Simulation summary

When MgSnF6 (R-3) is calculated with r²SCAN+rVV10, the heat of formation is -3.21 eV/atom.

When Rb2PdI5 (No. 12) is calculated with r²SCAN+rVV10, the heat of formation is -0.92 eV/atom.

When CaRe2B2 (No. 139) is calculated with PBE, the heat of formation is -0.09 eV/atom.

When ZnMn4S5 (R3m) is calculated with r²SCAN+rVV10, the heat of formation is -1.07 eV/atom.

When Tl4Ge3Br12 (No. 139) is calculated with HSEsol, the heat of formation is -0.63 eV/atom.

When TaMnB (No. 189) is calculated with PBE, the heat of formation is -0.64 eV/atom.

When RbVO2 (No. 122) is calculated with r²SCAN+U+rVV10, the heat of formation is -2.14 eV/atom.

We ran r2SCAN on scandium niobate (ScNbO4) (No. 12) and found that its heat of formation is -3.34 eV/atom.

When GdPt4Hg (No. 216) is calculated with r2SCAN, the heat of formation is -0.81 eV/atom.

When scheelite-type LiBiMo2O8 (No. 82) is calculated with r²SCAN+rVV10, the heat of formation is -2.06 eV/atom.

Experimentally, K2O (anti-fluorite, Fm-3m) has a formation enthalpy of -86.4 kcal/mol (298 K). We ran PBE on dipotassium oxide (K2O) (No. 136) and found that its heat of formation is -0.98 eV/atom.

When EuHfS3 (No. 62) is calculated with r2SCAN, the heat of formation is -2.09 eV/atom.

We ran r2SCAN on ZnTlP (No. 198) and found that its heat of formation is -0.13 eV/atom.

We ran r2SCAN on Ta2CrCAs (No. 63) and found that its heat of formation is -0.47 eV/atom.

When AgMnF5 (No. 15) is calculated with r²SCAN+U, the heat of formation is -2.18 eV/atom.

We ran r²SCAN+rVV10 on Ag3FeCl6 (No. 148) and found that its heat of formation is -0.85 eV/atom.

We ran PBE on CoRhP (No. 62) and found that its heat of formation is -0.62 eV/atom.

We ran HSE06 on Mg4Fe2TiO8 (No. 139) and found that its heat of formation is -2.52 eV/atom.

When Ag2PdCl6 (No. 225) is calculated with r²SCAN+rVV10, the heat of formation is -0.51 eV/atom.

We ran r2SCAN on LiMgNiSn (No. 216) and found that its heat of formation is -0.34 eV/atom.

When BaTa2O6 (Amm2) is calculated with r2SCAN, the heat of formation is -3.26 eV/atom.

When KMn2SbTe (No. 107) is calculated with r2SCAN, the heat of formation is -0.66 eV/atom.

When Ti2MnCu (No. 129) is calculated with r2SCAN, the heat of formation is -0.13 eV/atom.

When sodium ferrate(IV) (Na4FeO4) (No. 2) is calculated with r2SCAN, the heat of formation is -1.64 eV/atom.

When Na2MoCl4 (No. 123) is calculated with r²SCAN+rVV10, the heat of formation is -1.63 eV/atom.

When RbMnFeS3 (No. 15) is calculated with r²SCAN+rVV10, the heat of formation is -1.04 eV/atom.

We ran PBE on NpRh2Al2 (I4/mmm) and found that its heat of formation is -0.55 eV/atom.

When Cr3O4F2 (No. 136) is calculated with r²SCAN+rVV10, the heat of formation is -2.56 eV/atom.

We ran r²SCAN+rVV10 on Ba5SiO4Cl6 (No. 15) and found that its heat of formation is -3.16 eV/atom.

We ran optB86b-vdW on thulium hydroxide (Tm(OH)3) (No. 9) and found that its heat of formation is -2.04 eV/atom.

When CeNH (No. 216) is calculated with PBEsol, the heat of formation is -1.08 eV/atom.

We ran r2SCAN on CoBeB (Pna21) and found that its heat of formation is -0.11 eV/atom.